crystal; symmetry; case; theory; remark; result
aluminium nitride (AlN); P63mc; wurtzite-type, shear along [1-100] on (0001) superimposed on a constant 8 GPa hydrostatic pressure, other stresses relaxed, stress and strain excluding the hydrostatic preload; r2SCAN; -; "volume strain εV under 1.4% applied shear strain 0.0 %; volume strain εV under 3.5% applied shear strain 0.0 %; volume strain εV under 7% applied shear strain 0.0 %; volume strain εV under 10.5% applied shear strain -0.1 %; volume strain εV under 14% applied shear strain -0.3 %; volume strain εV under 17.5% applied shear strain -0.6 %"
gaseous BHBr; -; name: bromohydridoboron; CCSD(T)//ωB97X-D3(BJ); "not checked against measurements; spin-contaminated"; VEA 0.32 eV